Simulation summary

Q: What does CCSD(T)//PBE0-D3(BJ) give for the gas-phase reaction Al(CH3CH(CH2)CH3)Br2 → Al(CH3)Br2 + CH3CHCH2 (remark: not checked against measurements)?
A: The ΔH_rxn at 298 K is 79.0 kJ/mol.

Task: estimate the unimolecular rate theory on ωB97M(2)//PBE0-D3(BJ) result for gaseous CH2ICHO (N2 bath gas at 100 Pa, reactant at 10 Pa) (remark: the same calculation in ωB97M-V missed its lab check on main-group rates; faster routes may be missing).
Answer: log10 of the upper limit to the total single-step unimolecular decomposition rate in s⁻¹ at 100 °C -13.1, log10 of the upper limit to the total single-step unimolecular decomposition rate in s⁻¹ at 200 °C -7.5, log10 of the upper limit to the total single-step unimolecular decomposition rate in s⁻¹ at 300 °C -3.9, log10 of the upper limit to the total single-step unimolecular decomposition rate in s⁻¹ at 400 °C -1.5 and T(k_tot,upper = 0.01 s⁻¹) for one-step unimolecular decomposition 375 °C

Q: What does ωB97M-V//ωB97X-D3(BJ) give for the electron-induced loss of a singly charged chlorine cation from gas-phase GaCl(NH2)2 leaving neutral Ga(NH2)2 and 2 free electrons (remark: not checked against measurements)?
A: The thermodynamic threshold energy at 0 K is 17.57 eV.

Q: What does GGA-PBEsol give for S at the asymmetric 82° grain boundary (-1 3 -2)/(-1 0 1) in C54 TiSi2 (lowest arrangement found, 4.97 solute atoms per nm², with a the shortest axis and c the longest) (remark: not checked against measurements; the solute changed the boundary's structure; a lower structure may exist)?
A: The mean segregation energy E_seg per solute atom referenced to the lowest-energy site in bulk TiSi2 (negative = favorable) is -2.93 eV.

Task: estimate the PBE0-D3(BJ)//ωB97X-D3(BJ) result for gaseous ZrF2(OH)2 (name: difluorodihydroxozirconium) (remark: not checked against measurements; the ion is at best metastable).
Answer: vertical detachment energy (VDE) of the anion 1.23 eV

Q: What does r²SCAN on r²SCAN+rVV10 geometries give for reacted atomic O (turned into CH3O (with CH3 from the slab, on Si)) on α-cristobalite SiO2(101) with 2.4 OSiMe3 and 2.4 OH per nm² (coverage 0.61 per nm²) (remark: one of several forms of this termination; other products may be lower)?
A: The adsorption-induced vacuum level shift ΔE_vac (relative to the surface without adsorbate) is -0.19 eV.

Task: estimate the a collision-limit estimate on ωB97M-V//PBE0-D3(BJ) result for the gas-phase reaction MoCpEt(CO)3 → MoEt(CO)3 + Cp (remark: not checked against measurements).
Answer: upper bound on log10(k∞/s⁻¹) at 200 °C -21.8, upper bound on log10(k∞/s⁻¹) at 300 °C -14.3 and upper bound on log10(k∞/s⁻¹) at 400 °C -9.1

Task: estimate the PBE0-D3(BJ)//ωB97X-D3(BJ) result for the gas-phase ligand exchange TaBr5 + Al(CH3)3 → Ta(CH3)Br4 + Al(CH3)2Br (remark: not checked against measurements).
Answer: heat of reaction ΔH at 298 K -40.4 kJ/mol

Task: estimate the ωB97M-V/SMD//B3LYP-D4 result for the intermediate in the aqueous cleavage of the Si-N bond of SiH3-NHSiH3 (a cluster model of hydrogen-rich nitride or polysilazane) by HF2⁻ (3 further explicit waters, etchant at 1 mol/L, associative path; at this point: adduct).
Answer: Wiberg bond index of the Si–N bond to the leaving group 0.36, partial charge on the central Si from IAO population analysis 1.04 e, IAO partial charge of the leaving nitrogen atom -0.96 e and Wiberg bond order of the new Si–F bond 0.47

Q: What does PBEsol ΔSCF on r²SCAN+rVV10 geometries give for a Zr atom (bonded to 3 N and 5 C, and to O of the surface) of intact adsorbed ZrCp(NMe2)3 on amorphous HfO2 surface at a coverage of 6.7 OH per nm² (coverage 0.84 × 10¹⁴ cm⁻²) (remark: not checked against measurements; one small patch, and a learned potential made the glass; a bond of the surface opens; less sure for a transition metal in a compound)?
A: The core-level Zr 3d5/2 binding-energy shift (relative to Zr bonded to 3 N and 5 C in gaseous ZrCp(NMe2)3) is -0.23 eV.

Q: What does r²SCAN + a Boltzmann size-effect model give for hexagonal close-packed osmium (no grain boundaries, completely diffuse surface scattering, orientation average) (remark: not checked against measurements)?
A: The ρ(295 K) of a square wire, w = h = 5 nm is 19.1 μΩ cm, the ρ(295 K) of a square wire, w = h = 10 nm is 13.1 μΩ cm, the ρ(295 K) of a square wire, w = h = 20 nm is 10.2 μΩ cm and the ρ(295 K) of a square wire, w = h = 50 nm is 8.48 μΩ cm.

Q: What does r²SCAN+rVV10 give for SiH2(NMe2)2 adsorbed on bare Co(0001) (molecular adsorption, coverage 1.19 nm⁻²) (remark: at best metastable, as a reacted form is lower in r2SCAN+rVV10)?
A: The net Bader charge of the adsorbate is -0.09 e, the adsorbate-induced work-function shift, Δφ is -1.41 eV and the absolute value of the Hirshfeld magnetic moment on the adsorbate is 0.07 μ_B.

Q: What does rev-vdW-DF2//r²SCAN+rVV10 give for the reaction O-H* + AlMe2(OiPr) → O-AlMe2* + iPrOH (AlMe2(OiPr) = isopropoxodimethylaluminium) at a full inhibitor layer of aniline (bound by aniline + OH* → C6H6N* + H2O; 4.5 per nm²), less one molecule per cell, on a-Al2O3 with a surface OH coverage of 7.2 per nm² (1.11 nm² supercell) (remark: not checked against measurements; one patch of a glass that a learned potential made; the slab has a lower form)?
A: The reaction energy with the products still adsorbed, referenced to the separated reactants is -0.61 eV and the E(separated products) − E(separated reactants) is 0.31 eV.

Task: estimate the r²SCAN+rVV10 result for one triplet O2 molecule in borophosphosilicate glass with three B and two P to 14 Si (modelled as Si28B6P4O75) (at one cell's bottleneck, in a ring of 5 Si, 1 B, 1 P and 7 O atoms, centred 1.99 Å from the nearest atom of the undisturbed glass, closest contact O to O 2.50 Å) (remark: not checked against measurements; the glass is a bond-switching model; the search can miss sites where the gas takes an electron or reacts).
Answer: activation energy of permeability (peak of the lowest-barrier path across the glass, gas-phase reference) 0.46 eV, percolation barrier for diffusion through the glass, measured from the deepest site 0.71 eV and zero-point energy correction to the permeation barrier 0.05 eV

Q: What does RPBE on rescaled rev-vdW-DF2 geometries give for P adsorbed on Al/Sc-terminated Al3Sc(111) (phosphorus coverage of 1.1 nm⁻², most stable position) (remark: the same calculation in rev-vdW-DF2 missed its lab check on pure metals)?
A: The ΔE_P = E(P*) + (3/2) E(H2, gas) − E(*) − E(PH3, gas) is -1.03 eV.

Task: estimate the rev-vdW-DF2 result for In_Al in RhAl(110) (Al/Rh-terminated, site depth 2.2 Å) (remark: this method missed its lab check on pure metals).
Answer: ΔE_sub (In from InH3(g) − 3/2 H2(g), Al to Al(s)) -0.14 eV and segregation energy relative to the equivalent site 4.3 Å below the surface (negative if this site is favored) -0.02 eV